Computed values

4H-CSi, N_i defect, 4H, q = 0, Cs symmetry / RPBE at r2SCAN's lattice / N–C bond length at the defect: 1.381 Å
amorphous InGaZnO4 generated with a cooling rate of 3 K/ps, H atom (of a hydroxyl; nearest O at 0.971 and 2.18 Å; its O has Zn at 1.97 Å (which has 4 O), In at 2.12 Å (6 O)) at interstitial H (charge +1; as a hydroxyl; nearest metals Zn at 2.4 Å, In at 2.7 Å, Zn at 2.9 Å, Ga at 3.0 Å and Zn at 3.0 Å) / r2SCAN (remark: such values missed their lab check, which had only other elements; a learned potential made the glass; includes a lasting rearrangement of the glass) / ²H NMR quadrupolar coupling parameter C_Q: 0.278 MHz / asymmetry ηQ of the quadrupole coupling tensor: 0.06
Mo(110) (clean surface), inhibitor layer of octylphosphonic acid (bound by OctPO3H2 → PC8H18O3* + ½ H2), lateral cell area: 1.54 nm² / RPBE//r2SCAN+rVV10 (remark: r2SCAN+rVV10 missed its lab check on layers' densities and losses) / differential adsorption reaction energy per molecule, 3.9 → 4.6 molecules/nm² (negative = exothermic): -0.33 eV / differential adsorption reaction energy per molecule, 4.6 → 5.2 molecules/nm² (negative = exothermic): 1.78 eV / differential adsorption reaction energy per molecule, 5.2 → 5.9 molecules/nm² (negative = exothermic): 4.47 eV
N vacancy in TaN(001)/a-Al2O3/TaN(001) with Δn_O = +4.8 nm⁻², outermost electrode layer at interface 1, site coordinated by 5 Ta, 8.0×10¹³ cm⁻² / HSE06 (remark: one site in one model; includes a wider rearrangement of the stack; not checked against measurements) / ΔEf at the gate-electrode Fermi level, N2 molecules as reference: 2.13 eV
aqueous half-reaction [Ir(OH)2(H2O)4]²⁺ + H⁺ + e⁻ ⇌ [Ir(OH)(H2O)5]²⁺ / ωB97M-V/SMD//B3LYP-D4 with no outer waters (remark: this method missed its lab check; the method's mean absolute error on like measurements is 0.49 V) / standard redox potential (vs. SHE): 1.34 V
cleavage of the germanium–hydrogen bond by aqueous F⁻ in germanium modeled as a Ge(GeH3)2F–H cluster, associative attack at 1 molar etchant, with 3 more water molecules included explicitly / PBE0-D3(BJ)/SMD//B3LYP-D4 (remark: this method missed its lab check; ωB97M-V's barriers for Ge and SiGe are far above those from measured etch rates) / Gibbs energy of activation at 25 °C taken as the largest increase from the reactants or any preceding minimum: 150.8 kJ mol⁻¹ / common logarithm of the transition-state theory (TST) rate per bond per second in 1 molar etchant at 25 °C: -13.6
Al at the Cu/TiN coincidence phase boundary with (111) planes facing each other and Ti-terminated TiN, solute at its lowest-energy site, one per 0.66 nm², with TiN strained -2.4% and -2.4% to fit a 4:3 surface-cell match at 30° rotation / r2SCAN (remark: an idealized interface, with no sites tried inside the TiN) / d_min(Al-Cu) at the Al solute: 2.41 Å / d_min(Al-Ti) at the Al solute: 2.81 Å / Q_Bader(Al solute): 1.15 e / atomic magnetic moment of the Al solute, Hirshfeld partitioning: 0.00 Bohr magnetons / V_Voronoi of the Al solute: 12.5 Å^3
a-Ga2O3, O atom (bonded to 3 Ga; 1.56 Å from the defect) at an O vacancy holding two H (charge +2; as one H on metal and a hydroxyl; the missing O was bonded to 4 Ga; nearest metals Ga at 1.8 Å, Ga at 2.1 Å, Ga at 2.2 Å, Ga at 2.4 Å and Ga at 3.3 Å) / r2SCAN (remark: not checked against measurements; a learned potential made the glass; without the cell's charged background, about 0.2 eV higher per unit of positive charge; with the core hole its sign may differ) / initial-state O 1s core-level binding energy shift relative to the O average in the defect-free film: 0.46 eV / defect-induced initial-state shift in the O 1s binding energy of the same atom: 0.63 eV
bare W(110), reaction Ru(tmm)(CO)3 → Ru(tmm)(CO)2* + CO* (Ru(tmm)(CO)3 = tricarbonyl(trimethylenemethane)ruthenium) at a full inhibitor layer of 3-hexyne (bound by hexyne → C6H9* + ½ H2; 3.4 per nm²), 1.48 nm² cell, gas at 10 Pa / transition-state theory on r2SCAN+rVV10 (remark: not checked against measurements; a higher saddle may lie on the way; with estimated vibrations) / activation energy of the reaction from the adsorbed state, from the local Arrhenius slope at 250 °C: 2.60 eV / log₁₀ of the Arrhenius prefactor for the surface reaction starting from the adsorbed state, in s⁻¹, at 250 °C: 10.4 / log10 of the forward rate constant from the adsorbed state (s⁻¹) at 250 °C: -14.6 / log kb (base 10, backward reaction, s⁻¹) at 250 °C: -10.2 / log10 of the reaction probability at 250 °C: -28.4
cubic Cu (space group Fm-3m), free-standing 0.92 nm diameter [100] nanowire, 21 atoms per unit cell, T = 300 K, transport along the wire axis / r2SCAN (remark: not checked against measurements) / ballistic conductance: 10.3 G₀ / ballistic conductance normalised to cross-sectional area: 1.19 ×10¹⁵ S/m² / conductance per unit cross section relative to bulk in the ballistic limit: 1.08 / conductivity relative to bulk at the same constant relaxation time: 0.896
tetragonal K2Mg5Sn3 (space group I4/mmm), r2SCAN-relaxed structure / HSE06 / Fermi velocity averaged over the Fermi surface: 2.85 ×10⁵ m/s
the gas-phase protolysis InF3 + N2H4 → In(NH2NH)F2 + HF / collision-limit rate theory on PBE0-D3(BJ)//ωB97X-D3(BJ) (remark: the same calculation in ωB97M-V missed its lab check on rates; no saddle was found, and the real rate may be far lower; the pair may be trapped as a complex) / log10 of an upper limit on the rate constant (cm³ molecule⁻¹ s⁻¹) at 100 °C in the high-pressure limit: -13.0 / log10 of an upper limit on the rate constant (cm³ molecule⁻¹ s⁻¹) at 200 °C in the high-pressure limit: -12.2 / log10 of an upper limit on the rate constant (cm³ molecule⁻¹ s⁻¹) at 300 °C in the high-pressure limit: -11.6 / log10 of an upper limit on the rate constant (cm³ molecule⁻¹ s⁻¹) at 400 °C in the high-pressure limit: -11.2
gas-phase reaction e + TaI4 → TaI3 + I⁺ + 2e / B2GP-PLYP-D3(BJ)//ωB97X-D3(BJ) (remark: not checked against measurements; includes a large, rough spin-orbit shift; a ground state's spin is unsure) / thermochemical threshold at 0 K: 13.68 eV
amorphous In-Zn-O with In:Zn = 1:1, O atom (bonded to 3 In and 1 Zn; 2.77 Å from the defect) at interstitial H (charge -1; as H on metal; nearest metals In at 1.8 Å, Zn at 2.3 Å, Zn at 2.7 Å, Zn at 2.9 Å and Zn at 3.0 Å) / r2SCAN (remark: such values missed their lab check; a learned potential made the glass; usually not the lowest form at this charge; includes a lasting rearrangement of the glass) / ¹⁷O C_Q: 2.01 MHz / asymmetry ηQ of the quadrupole coupling tensor: 0.23
non-crystalline In–Ga–Zn oxide with [In]:[Ga]:[Zn] = 4:1:1, O atom (bonded to 3 In and 1 Zn; 2.59 Å from the defect) at an O vacancy holding one H (charge -1; as H on metal; the missing O was bonded to 3 In and 1 Ga; nearest metals In at 2.2 Å, In at 2.2 Å, Ga at 2.6 Å, In at 2.9 Å and In at 3.0 Å) / r2SCAN (remark: not checked against measurements; a learned potential made the glass; metals trap two of the electrons, and in HSE06 such forms are almost never as stable as charge +1; includes a lasting rearrangement of the glass; without the cell's charged background, about 0.2 eV higher per unit of positive charge; with the core hole its sign may differ) / initial-state O 1s core-level binding energy shift relative to the O average in the defect-free film: 0.84 eV / defect-induced initial-state shift in the O 1s binding energy of the same atom: 0.28 eV
atomic N adsorbed on Si-terminated NiSi2(111) / rev-vdW-DF2 / minimum bond length from adsorbed-species nitrogen to surface silicon: 1.76 Å / minimum bond length from adsorbed-species nitrogen to surface nickel: 2.09 Å